Simulation summary

| Formula | System | Functional | Remark | Result |
|---|---|---|---|---|
| free-standing (112) slab of tetragonal (P42/nmc) HfO2 with 4 cation layers | clean slab, indexed to a 3.6 × 3.6 × 5.2 Å bulk cell | LDA on r2SCAN+rVV10 geometries | not checked against measurements; the film left that phase as it relaxed, and what it became depends on the search | slab energy in excess of the bulk crystal divided by the total area of both surfaces 1.591 J m⁻²; E − E(bulk monoclinic P21/c) 1017.3 meV per cation; abs. face-to-face vacuum-level offset 0.00 eV |
| a free-standing (110) film of 8 cation layers cut from cubic (Fm-3m) ZrO2 | bare | one-shot HSE06 on r2SCAN+rVV10 orbitals and geometries | not checked against measurements; the film left that phase as it relaxed, and what it became depends on the search | slab energy in excess of the bulk crystal divided by the total area of both surfaces 1.172 J m⁻²; E − E(bulk monoclinic P21/c) 508.0 meV per cation |
| a free-standing (100) film of 8 cation layers cut from tetragonal (P42/nmc) Hf0.5Zr0.5O2 | indexed on a 3.6 × 3.6 × 5.2 Å cell, Hf and Zr in alternate planes, 1×2 cell, bare | LDA on r2SCAN+rVV10 geometries | not checked against measurements; the film left that phase as it relaxed, and what it became depends on the search | slab energy in excess of the bulk crystal divided by the total area of both surfaces 1.477 J m⁻²; E − E(bulk monoclinic P21/c) 512.0 meV per cation; abs. face-to-face vacuum-level offset 0.00 eV |